Calculated properties

Li4NpO5 (I4/m), neutral missing oxygen atom (VO) (next to 4 Li and 2 Np), 30-atom host supercell | PBEsol+U | calculated energy of the lowest unoccupied state relative to the highest occupied state: 0.895 eV
Hf3NiGe2 (Pnma), (100)-oriented surface, film 5.3 angstroms in thickness | PBEsol | specific surface energy: 2.05 J/m^2
LaScO3 (R-3) | HSE06 | crystal density: 5.380 g cm⁻³ | mean nearest-neighbour distance: 2.149 Å | lattice parameter a: 5.681 Å | length of lattice vector c: 15.36 Å | average bond length from Sc to its 6 closest atoms: 2.140 Å [experiment: LaScO3 (perovskite, Pnma): density = 5.786 g/cm³ (from unit-cell volume)]
Cs2KInF4 (Cm) | PET-MAD-S 1.6+D3(BJ) (machine-learned potential) | compression modulus: 21 GPa